Computed values

rutile TiO2 [P42/mnm], +2% uniaxial strain along [100], other dimensions held by LDA -> calculated minimum vertical band gap 1.852 eV; vs measured: unstrained TiO2 (rutile, P42/mnm): smallest direct gap = 3.2 eV
phosphorus, two-dimensional (2D) nanosheet, -1.6% equibiaxial in-plane strain by GGA-PBE -> E_strained − E_unstrained 5.285 meV atom⁻¹, average in-plane stress (tensile positive) -1.407 N/m
BAl3As4 [Amm2], Imm2 order by PET-OMat-S (machine-learned potential) -> volume 21.1 Å3/atom
AlGa2YO6 [Cm, No. 8], same cell size and shape as InGa2AlO6 by GGA-PBEsol -> avg. NN distance rNN 1.874 Å, Y-site bond length averaged over the 6 nearest neighbours 2.195 Å
Co2YKO6 [P4/mmm, No. 123] by MACE-MPA-0 (machine-learned potential) (remark: without LO-TO splitting) -> highest Γ-point phonon frequency 501 1/cm
Ni2Co2RuSi10 [I4mm, No. 107] by GGA-PBEsol -> length of lattice vector a 3.784 Å, unit-cell parameter c 27.44 Å, density 5.218 g/cm3, avg. NN distance rNN 2.309 Å, shortest Si–neighbor distance in the first coordination shell 2.275 Å, longest Si–X distance (X = first-shell neighbor) 2.705 Å
FeCo [R-3m, No. 166], -1.5% axial strain in the [0001] direction by GGA-PBEsol -> length of lattice vector a 2.503 Å, unit-cell parameter c 11.90 Å, density 8.857 g/cm3, avg. NN distance rNN 2.454 Å, shortest Co–neighbor distance in the first coordination shell 2.454 Å, longest Co–X distance (X = first-shell neighbor) 2.503 Å; vs measured: unstrained FeCo (wairauite, Pm-3m): density = 8.23 g/cm³ (calculated from X-ray cell)
Sn2BiNbO6, sheet by HSE -> electron affinity 2.35 eV
stannite-type copper manganese tin sulfide, ε_biax = +2.25% in the (001) plane by PET-OMat-S (machine-learned potential) -> volume 20.9 Å3/atom
Sn3S4Se2 [P-3m1, No. 164], +1.5% equibiaxial strain in (0001), other strain components zero by B3LYP -> calculated Eg 1.97 eV
stannous fluoride [P41212, No. 92], +2% equibiaxial strain in (110), other strain components zero by GGA-PBE -> lowest zone-centre optic mode frequency (negative when imaginary) 25.85 1/cm, one-third of the trace of the high-frequency dielectric tensor 3.105, orientationally averaged refractive index in the long-wavelength limit 1.762
GeSn2 [P-3m1] by PW91 -> density of electronic states g(E) within roughly 0.2 eV on either side of the Fermi level 0.100 states/eV per atom
TiHfSi2C4 [P3m1, No. 156], +3% equibiaxial strain in (0001), other strain components zero by GW (G0W0@PBE) -> calculated Eg 1.61 eV
Zn2CdS3 [R3, No. 146], +2% equibiaxial strain in (0001), other strain components zero by GGA-PBE -> E_strained − E_unstrained 6.852 meV atom⁻¹, mean biaxial stress (tension positive) 2.646 GPa
4H-zinc sulfide, P63mc starting geometry (form 2) by GGA-PBEsol -> formation energy -0.81 eV per atom; vs measured: ZnS (phase not stated): formation enthalpy = -48.5 kcal/mol, or -1.05 eV/atom (298 K)
PbCuAs [P42/mmc, No. 131] by SevenNet-0 (machine-learned potential) (remark: without LO-TO splitting) -> highest Γ-point phonon frequency 279 1/cm
SnSi4Ge5 [I-4m2, No. 119] by PET-MAD-S 1.6 (machine-learned potential) (remark: without LO-TO splitting) -> highest Γ-point phonon frequency 399 1/cm
Heusler SnFe2Ti [Fm-3m, No. 225], ε_biax = -1.6% in the (001) plane by GGA-PBEsol -> lowest zone-centre optic mode frequency (negative when imaginary) 228.2 1/cm
Nb2CaBaO6 [P4/mmm, No. 123], same cell size and shape as BaSrNb2O6 by GGA-PBE -> density of electronic states g(E) within roughly 0.2 eV on either side of the Fermi level 0.262 states/eV per atom
SnMn2NiO6 [R3, No. 146], ε_biax = +1.5% in the (0001) plane by GGA-PBE -> magnetic moment 0.60 μ_B/atom
Bi3SbPO4Cl [Cm, No. 8] by GGA-PBE -> shortest Bi–neighbor distance in the first coordination shell 2.176 Å, longest Bi–X distance (X = first-shell neighbor) 2.368 Å
antiperovskite Cr3GaN [Pm-3m], -3.6% biaxial strain in the (001) plane by GGA-PBEsol -> volume 10.2 Å3/atom
FeMnAgF6 [P321, No. 150] by PBE+U -> calculated band gap on the k-point mesh, which may exceed the true gap (0 if below 0.1 eV) 1.84 eV
NiCdPb8 [C222], on the lattice of NiCdSn8 by LDA -> density of electronic states g(E) within roughly 0.2 eV on either side of the Fermi level 0.464 states/eV per atom